Calculations on an O atom (bonded to 2 In, 1 Ga and 1 Zn; to 1 In, 1 Ga and 1 Zn without the defect; 2.72 Å from the defect) at an O vacancy (charge +2; the missing O was bonded to 1 In and 2 Zn; nearest metals Zn at 2.2 Å, In at 2.4 Å, Zn at 3.0 Å, Ga at 3.1 Å and Ga at 3.2 Å) in amorphous InGaZnO4 of low density (5.24 g/cm³) with LAK on r2SCAN geometries (remark: such values missed their lab check; a learned potential made the glass) yield a ¹⁷O quadrupolar coupling constant C_Q of 2.83 MHz.
Calculations on the band of the bend of OH bonded to Si (the lower in wavenumber of 2 such; one mode per cell) at the reacting site before the step Mo(CO)6 → Mo(CO)5* + CO on (101)-oriented alpha-cristobalite SiO2 with 4.9 Q3 Si-OH surface sites per nm² (1.6 nm² per periodic cell) with DFT (PBEsol) (remark: not checked against measurements; rough, from few k-points) yield a total in-plane IR intensity per cell (both components added) of 48 km/mol.